Simulation summary

r2SCAN shifted to the HSE06 gap run on NaCuF2 (space group R-3m, #166) finished: no(589 nm) = 1.73, index of refraction along c at a wavelength of 589 nm = 1.50
r²SCAN run on Pt4Sb (space group Imma, #74) finished: N(EF) = 0.50 per eV per atom
r²SCAN run on AuAlSn (space group P4/nmm) finished: mean atoms-in-molecules (AIM) basin volume for Au = 31.7 Å^3, mean atoms-in-molecules (AIM) basin volume for Al = 8.4 Å^3, mean atoms-in-molecules (AIM) basin volume for Sn = 24.2 Å^3
r²SCAN run on MnN (space group F-43m) finished: maximum integrated spin magnetization within an atomic sphere = 2.84 Bohr magnetons; vs experimental value: MnN (θ, tetragonally distorted rocksalt, I4/mmm): ordered moment = 3.3 μB (for Mn, 298 K, neutron powder diffraction)